First-principles data

HSE06-D3(BJ)//r²SCAN+rVV10 run on SnF₄(001) surface, reaction Sn(CH3COO)* + 3 F* → Sn vacancy + SnF3(CH3COO)(g) at a top Sn atom (originally bonded to 6 F), cell area 1.65 nm² (remark: not checked against measurements) finished: energy required for desorption of the etch product = 3.87 eV
G0W0@ωB97X-D3(BJ)//ωB97X-D3(BJ) run on gaseous InCl2(PH3), name: dichloro(phosphine)indium (remark: not checked against measurements) finished: negative of the energy of occupied level 13 relative to vacuum, counted from the highest, degenerate levels grouped = 22.4 eV, negative of the energy of occupied level 14 relative to vacuum, counted from the highest, degenerate levels grouped = 23.3 eV, negative of the energy of occupied level 15 relative to vacuum, counted from the highest, degenerate levels grouped = 23.8 eV, negative of the energy of occupied level 16 relative to vacuum, counted from the highest, degenerate levels grouped = 24.9 eV, negative of the energy of occupied level 17 relative to vacuum, counted from the highest, degenerate levels grouped = 24.9 eV, negative of the energy of occupied level 18 relative to vacuum, counted from the highest, degenerate levels grouped = 25.1 eV
r2SCAN run on AlIr (No. 221), V_Ir–Ar complex, 8 Al and 6 Ir around the argon atom (remark: the real crystal is probably full of vacancies, unlike this ideal one; rough, from a coarse k-mesh) finished: relaxation volume ΔV_rel = 9.5 Å^3
r2SCAN run on amorphous multicomponent oxide with In, Ga and Zn cations in a mole ratio of 5:1:3, O atom (bonded to 4 In; to 3 In without the defect; 3.60 Å from the defect) at interstitial H (charge +1; as a hydroxyl; nearest metals In at 2.6 Å, In at 2.6 Å, In at 2.7 Å, In at 2.7 Å and In at 2.8 Å) (remark: such values missed their lab check; a learned potential made the glass) finished: oxygen-17 quadrupolar coupling C_Q = 2.83 MHz, EFG asymmetry parameter η = 0.28
r²SCAN ΔSCF on HSE06 geometries run on amorphous Al₂O₃ on cubic bixbyite In₂O₃(001), added F atom (bonded to 1 Al at 1.73 Å; 1.4 Å into the amorphous Al2O3 from the interface) at an O vacancy with added F (charge +1; 1.4 Å into the amorphous Al2O3 from the interface) in a stack (remark: atoms' shifts narrowly missed their lab check; one small model of the interface) finished: core-level F 1s binding energy (from the valence band maximum of bixbyite In2O3, calibrated to one measured line) = 683.47 eV
r²SCAN on r²SCAN+rVV10 geometries run on amorphous phase of SnO₂, one Ne atom, lowest-energy site in one cell, centered 2.38 Å from the nearest atom of the pristine glass, shortest contact Ne–O 2.49 Å (remark: not checked against measurements; a learned potential made the glass) finished: solution energy (relative to the free gas, negative if bound) = 0.30 eV
r2SCAN run on Si(100)-(2×1), with one H on each dimer atom, one impact of a neutral 50 eV Ar atom, incident at 75° from the normal, on a line that passes 1.61 Å from H 1.4 Å above the top and 0.75 Å from H 1.4 Å above the top, slab at 0 K, at the moment of the greatest force on the projectile (remark: not checked against measurements; one trajectory, not a mean) finished: E_pot − E_pot(slab at rest, projectile at ∞) = 8.68 eV
TASK on r²SCAN geometries run on MgZnO₂, Pmc2₁ phase, with 12.5% of Mg replaced by Ga (2.6 × 10^21 cm^-3), ordered alloy supercell, periodic charge-neutral doping, pristine r2SCAN lattice constants, SOC not included (remark: the same calculation in HSE06 missed its lab check) finished: computed E_g(charged) − E_g(neutral) for the undoped host with as many extra electrons in jellium = -0.184 eV, absorption-edge upshift ΔE (undoped host + jellium, same electron concentration n) = 1.350 eV, electron optical effective mass (undoped host, same electron concentration, jellium background) = 0.593 m0, intraband plasma frequency of the pure host at equal electron doping with a homogeneous neutralizing background = 2.48 eV
HSE06 run on Si dangling bond (backed by three C) with added SH near the interface of Al2O3 on 4H-SiC(0001), 0.9 Å from the Al₂O₃/4H-SiC(0001) Si-face interface (interface 1), on the 4H-SiC side (remark: one site in one model; the passivant also bonds to other atoms; the passivant doesn't stay bonded at the defect; the defect moves or rebonds away from this site; its depth differs with its charge) finished: total spin moment in charge state +2 = 0.00 μB
LDA run on Mg/W co-substituted anatase TiO₂ with 1 Mg and 1 W on the Ti sublattice per 16 f.u., most stable arrangement identified, unstressed, Pmm2 (No. 25), ideal anatase frame with a ≤ b (remark: the same calculation in r2SCAN+rVV10 missed its lab check) finished: soft-mode frequency ω_s in the a direction = 185 cm⁻¹, polar soft-mode frequency ω_SM along b = 228 cm⁻¹, polar soft-mode frequency ω_SM along c = 334 cm⁻¹, relative weight of the soft mode in the phonon part of the permittivity (E ∥ a) = 0.13, Δε_soft/ε_ion along b = 0.12, soft-mode share of the c-axis lattice permittivity = 0.66
ωB97M-V/C-PCM//B3LYP-D4 run on Ge-Ge bond oxidation by HO₂⁻ in water (Ge cluster model Ge(OH)F₂-GeH₃), explicit solvation by 3 extra waters, 1 molar etchant, oxidation in more than one elementary step (remark: this method missed its lab check; B3LYP-D4 and ωB97M-V disagree, so the saddle may be misplaced; probably too high, as this functional overestimates saddles with a long O-O bond; ωB97M-V's barriers for Ge and SiGe are far above those from measured etch rates) finished: ΔG‡ at 25 °C (maximum rise in G from the reactants or any prior on- or off-path minimum) = 87.0 kJ mol⁻¹, log10 of the Eyring rate constant per bond (s⁻¹) at 25 °C and 1 M etchant = -2.5
detailed balance with unit sticking on r²SCAN+rVV10//rev-vdW-DF2 run on chd adsorbed on Mo/Si-terminated tetragonal MoSi2(110), chd: 1,3-cyclohexadiene (remark: the same calculation in rev-vdW-DF2 missed its lab check on binding energies) finished: log10(k_d/s⁻¹) for desorption at 200 °C = -3.2, log10(k_d/s⁻¹) for desorption at 300 °C = 0.6, log10(k_d/s⁻¹) for desorption at 400 °C = 3.2
HSE06 run on beta-Ga2O3 (C2/m), F on O's site next to Zn on Ga's site, charge +1, spin 1/2, on the Ga site with 4 O at a mean 1.84 Å and the O site with 3 Ga at a mean 1.91 Å, about C1 symmetry, nucleus: Ga with 4 O at 1.82 to 1.88 Å, 3.28 Å from the atom with the most spin (remark: the isotropic part lacks core polarization) finished: ⁶⁹Ga A-tensor eigenvalue of least magnitude = -30.7 MHz, ⁶⁹Ga A-tensor eigenvalue of intermediate magnitude = -31.7 MHz, gallium-69 hyperfine parameter along the principal axis of strongest coupling = -32.6 MHz
rev-vdW-DF2 run on decomposition of NiCl₂* to NiCl* + Cl* over Ni/Si-terminated NiSi(111) in the presence of coadsorbed N(CH₃)₂ (3.5 nm⁻²), A = 1.16 nm² (remark: this method missed its lab check on clean surfaces' barriers; the layer rearranges into a higher form than its reference, and a lower one may exist; it may split as it lands) finished: intrinsic activation energy of the surface step, from the adsorbed reactant = 0.47 eV
DD-r²SCAN run on α-quartz silica (No. 154), (Ga_Si + S_O) complex, lowest formation energy configuration for each q (remark: not checked against measurements) finished: ΔV_rel (q = -1, E_F = E_V) = 32.4 Å^3, V_rel (q = -1, E_F = CBM) = 11.7 Å^3, dE_f/dε_∥ ((001) biaxial strain, tension positive, charge state -1, E_F = E_VBM) = -145 meV/%, rate of change of the formation energy with uniaxial-stress tensile strain along [100], q = -1, Fermi energy at the valence band edge, lowest value over orientations = -97 meV/%, max ∂E_form/∂ε for [100] uniaxial stress, tension positive, maximum taken over orientations, charge state q = -1, ε_F = VBM = -28 meV/%
HISS run on interstitial O near the HfO₂/GaN(0001) interface, 3.5 Å into the amorphous HfO2 from interface 1, the Ga face, (0001), of GaN against HfO2, bonded to 3 Hf + 1 O at charge 0, bonded to 4 Hf at charge -2, Fermi level at the VBM of GaN, against O2 molecules (remark: one site in one model; not converged with the cell's size; not checked against measurements) finished: formation energy (q = -1) = 2.56 eV